{"compound": "RbGa(SeO4)2", "space_group": "P-3", "method": "r2SCAN shifted to the HSE06 gap", "n(0)": 1.68, "ε_inf": 2.82, "n(589 nm)": 1.70, "birefringence Δn at long wavelengths": 0.008, "birefringence at a wavelength of 589 nm": 0.009, "Abbe number": 51}
{"compound": "Zr3Ti2In3", "space_group": "P6_3/mcm", "method": "r2SCAN", "magnetization M [μB/atom]": 0.2}
{"compound": "TiRuIrPt", "space_group": "Pmmm", "method": "r2SCAN", "average QTAIM atomic volume of Ti [Å3]": 8.6, "average QTAIM atomic volume of Ru [Å3]": 14.7, "average QTAIM atomic volume of Ir [Å3]": 17.0, "average QTAIM atomic volume of Pt [Å3]": 17.1}
{"compound": "ZrTi2Se4", "space_group": "C2/m", "method": "r2SCAN", "TMF [K]": 281, "Curie-Weiss temperature θCW [K]": 281, "spin-wave bandwidth [meV]": 270}
{"compound": "Sr5Ge2N6", "space_group": "C2/c", "method": "r2SCAN", "average partial charge on strontium by Bader partitioning [e]": 1.47, "average partial charge on germanium by Bader partitioning [e]": 1.81, "average partial charge on nitrogen by Bader partitioning [e]": -1.83}
{"compound": "La2RuAl3", "space_group": "R-3m", "method": "r2SCAN", "n(La 5d) per atom summed over filled states": 2.3, "La 5d-band center vs. EF (occupied states) [eV]": -2.11, "n(La 4f) per atom summed over filled states": 0.2, "La 4f-band center vs. EF (occupied states) [eV]": -1.24, "n(Ru 4d) per atom summed over filled states": 7.4, "Ru 4d-band center vs. EF (occupied states) [eV]": -1.67}
{"compound": "CaNi4O8", "space_group": "R-3m", "method": "r2SCAN+U", "elastic tensor component C11 [GPa]": 280, "elastic tensor component C12 [GPa]": 80.2, "elastic tensor component C13 [GPa]": 44.5, "elastic tensor component C33 [GPa]": 136, "elastic tensor component C44 [GPa]": 32.0, "elastic tensor component C14 [GPa]": -6.9}
{"compound": "Ta2MoO6", "space_group": "P4_2/mnm", "method": "r2SCAN+U", "n(Ta 5d) per atom summed over filled states": 2.4, "DOS-weighted average of E − E_VBM over occupied Ta 5d states [eV]": -6.30, "n(Mo 4d) per atom summed over filled states": 4.4, "DOS-weighted average of E − E_VBM over occupied Mo 4d states [eV]": -2.80, "n(O 2p) per atom summed over filled states": 4.9, "DOS-weighted average of E − E_VBM over occupied O 2p states [eV]": -5.26}